{"compound": "reaction SiH(SiH₃)₂(g) → Si(SiH₃)₂(g) + H(g)", "method": "CCSD(T)//ωB97X-D3(BJ)", "remark": "not checked against measurements", "bond dissociation energy (BDE) at 0 K [eV]": 3.07}
{"compound": "the gas-phase dissociation Si(SiMe3)F2 → Si(SiMe3)F + F", "method": "r2SCAN-D4//ωB97X-D3(BJ)", "remark": "not checked against measurements", "bond dissociation energy (BDE) at 0 K [eV]": 5.86}
{"compound": "reaction InF₂Cl(g) → InF₂(g) + Cl(g)", "method": "B2GP-PLYP-D3(BJ)//ωB97X-D3(BJ)", "remark": "not checked against measurements", "bond dissociation energy (BDE) at 0 K [eV]": 3.54}
{"compound": "reaction MoCl₄(OH)(g) → MoCl₃(OH)(g) + Cl(g)", "method": "r2SCAN-D4//ωB97X-D3(BJ)", "remark": "not checked against measurements", "bond dissociation energy (BDE) at 0 K [eV]": 2.49}
{"compound": "gas-phase dissociation PMe3 → PMe2 + CH3", "method": "PBE0-D3(BJ)//ωB97X-D3(BJ)", "remark": "not checked against measurements", "bond dissociation energy (BDE) at 0 K [eV]": 3.02}
{"compound": "gas-phase dissociation Zr(CH2Ph)Cl3 → ZrCl3 + CH2Ph", "method": "ωB97M-V//ωB97X-D3(BJ)", "remark": "not checked against measurements", "bond dissociation energy (BDE) at 0 K [eV]": 2.71}
{"compound": "the gas-phase dissociation Ga(iPr) → Ga + iPr", "method": "PBE0-D3(BJ)//ωB97X-D3(BJ)", "remark": "not checked against measurements", "bond dissociation energy (BDE) at 0 K [eV]": 2.13}
{"compound": "reaction GaCl(NH₂)(g) → Ga(NH₂)(g) + Cl(g)", "method": "PBE0-D3(BJ)//ωB97X-D3(BJ)", "remark": "not checked against measurements", "bond dissociation energy (BDE) at 0 K [eV]": 2.52}
{"compound": "the gas-phase dissociation ScHEt2 → ScHEt + C2H5", "method": "B2GP-PLYP-D3(BJ)//ωB97X-D3(BJ)", "remark": "not checked against measurements", "bond dissociation energy (BDE) at 0 K [eV]": 2.87}
{"compound": "gas-phase dissociation Ta(NtBu)F3 → Ta(NtBu)F2 + F", "method": "ωB97M-V//ωB97X-D3(BJ)", "remark": "not checked against measurements", "bond dissociation energy (BDE) at 0 K [eV]": 6.48}
{"compound": "gas-phase dissociation Ir(EtCp)(cod) → Ir(cod) + EtCp", "system": "cod: 1,5-cyclooctadiene", "method": "B2GP-PLYP-D3(BJ)//ωB97X-D3(BJ)", "remark": "not checked against measurements", "bond dissociation energy (BDE) at 0 K [eV]": 5.30}
{"compound": "gas-phase dissociation GeMe(CF3) → Ge(CF3) + CH3", "method": "B2GP-PLYP-D3(BJ)//ωB97X-D3(BJ)", "remark": "not checked against measurements", "bond dissociation energy (BDE) at 0 K [eV]": 2.79}
{"compound": "gas-phase dissociation SbCl2(OMe) → SbCl(OMe) + Cl", "method": "r2SCAN-D4//ωB97X-D3(BJ)", "remark": "not checked against measurements", "bond dissociation energy (BDE) at 0 K [eV]": 3.58}
{"compound": "the gas-phase dissociation TaCl3(OiPr) → TaCl2(OiPr) + Cl", "method": "PBE0-D3(BJ)//ωB97X-D3(BJ)", "remark": "not checked against measurements", "bond dissociation energy (BDE) at 0 K [eV]": 4.37}
{"compound": "bond scission in a free InCl(NH₃) molecule to form InCl and NH₃", "method": "PBE0-D3(BJ)//ωB97X-D3(BJ)", "remark": "not checked against measurements", "bond dissociation energy (BDE) at 0 K [eV]": 0.46}
{"compound": "reaction ZrClBr₂(g) → ZrBr₂(g) + Cl(g)", "method": "B2GP-PLYP-D3(BJ)//ωB97X-D3(BJ)", "remark": "not checked against measurements", "bond dissociation energy (BDE) at 0 K [eV]": 5.26}
{"compound": "gas-phase dissociation AuMe(PH3) → Au(PH3) + CH3", "method": "B2GP-PLYP-D3(BJ)//ωB97X-D3(BJ)", "remark": "not checked against measurements", "bond dissociation energy (BDE) at 0 K [eV]": 3.22}
{"compound": "gas-phase dissociation InCl2(SMe) → InCl(SMe) + Cl", "method": "ωB97M-V//ωB97X-D3(BJ)", "remark": "not checked against measurements", "bond dissociation energy (BDE) at 0 K [eV]": 3.81}
{"compound": "gas-phase dissociation Ru(Me-amd)(CO)2 → Ru(CO)2 + Me-amd", "system": "Me-amd: N,N'-dimethylacetamidinato", "method": "PBE0-D3(BJ)//ωB97X-D3(BJ)", "remark": "not checked against measurements", "bond dissociation energy (BDE) at 0 K [eV]": 3.96}
{"compound": "gas-phase dissociation Mo(EtCp)(CO)2(NO) → Mo(EtCp)(CO)2 + NO", "method": "B2GP-PLYP-D3(BJ)//ωB97X-D3(BJ)", "remark": "not checked against measurements", "bond dissociation energy (BDE) at 0 K [eV]": 4.01}
{"compound": "gas-phase dissociation Pt(MeCp)Me3 → PtMe3 + MeCp", "method": "PBE0-D3(BJ)//ωB97X-D3(BJ)", "remark": "not checked against measurements", "bond dissociation energy (BDE) at 0 K [eV]": 3.14}
{"compound": "bond scission in a free ZnCl₂(NH₃) molecule to form ZnCl₂ and NH₃", "method": "r2SCAN-D4//ωB97X-D3(BJ)", "remark": "not checked against measurements", "bond dissociation energy (BDE) at 0 K [eV]": 0.89}
{"compound": "the gas-phase dissociation Zr(tBu)Cl3 → ZrCl3 + tBu", "method": "B2GP-PLYP-D3(BJ)//ωB97X-D3(BJ)", "remark": "not checked against measurements", "bond dissociation energy (BDE) at 0 K [eV]": 2.75}
{"compound": "the gas-phase dissociation Ru(OH)2 → Ru(OH) + OH", "method": "r2SCAN-D4//ωB97X-D3(BJ)", "remark": "not checked against measurements", "bond dissociation energy (BDE) at 0 K [eV]": 4.08}
{"compound": "the gas-phase dissociation SnF4(C2H4) → SnF3(C2H4) + F", "method": "B2GP-PLYP-D3(BJ)//ωB97X-D3(BJ)", "remark": "not checked against measurements", "bond dissociation energy (BDE) at 0 K [eV]": 4.49}
{"compound": "gas-phase dissociation benzotriazole → C6H4N3 (SMILES c1ccc2c(c1)[N]N=N2) + H", "method": "B2GP-PLYP-D3(BJ)//ωB97X-D3(BJ)", "remark": "not checked against measurements; spin-contaminated", "bond dissociation energy (BDE) at 0 K [eV]": 4.60}
{"compound": "gas-phase dissociation InMe2(NCO) → InMe2 + NCO", "method": "r2SCAN-D4//ωB97X-D3(BJ)", "remark": "not checked against measurements", "bond dissociation energy (BDE) at 0 K [eV]": 4.02}
{"compound": "the gas-phase dissociation GaMe(OH)2 → GaMe(OH) + OH", "method": "PBE0-D3(BJ)//ωB97X-D3(BJ)", "remark": "not checked against measurements", "bond dissociation energy (BDE) at 0 K [eV]": 4.32}
{"compound": "bond scission in a free GeH₂(CF₃) molecule to form GeH₂ and CF₃", "method": "PBE0-D3(BJ)//ωB97X-D3(BJ)", "remark": "not checked against measurements", "bond dissociation energy (BDE) at 0 K [eV]": 2.07}
{"compound": "gas-phase dissociation SiHEt3 → SiHEt2 + C2H5", "method": "B2GP-PLYP-D3(BJ)//ωB97X-D3(BJ)", "remark": "not checked against measurements", "bond dissociation energy (BDE) at 0 K [eV]": 3.63}
{"compound": "gas-phase dissociation CH2=NH → CH2 + NH", "system": "parent molecule: methanimine", "method": "B2GP-PLYP-D3(BJ)//ωB97X-D3(BJ)", "remark": "not checked against measurements", "bond dissociation energy (BDE) at 0 K [eV]": 6.60}
{"compound": "gas-phase dissociation GeMe2(OH)2 → GeMe2(OH) + OH", "method": "B2GP-PLYP-D3(BJ)//ωB97X-D3(BJ)", "remark": "not checked against measurements", "bond dissociation energy (BDE) at 0 K [eV]": 4.61}